1. reaction Ru(C2H5)Cp(CO)2* → RuCp(CO)2* + C2H5* on Ru(10-15) precovered with 11.8 H per nm², surface cell area 1.69 nm²: rev-vdW-DF2 d$_{TS}$(Ru-C), breaking bond 2.69 Å, ν$_{imag}$ of the transition state (magnitude, slab frozen) 277 cm^-1, Bader charge on the adsorbate in the transition state (net) -0.57 e, ZPE difference between transition state and initial state -0.04 eV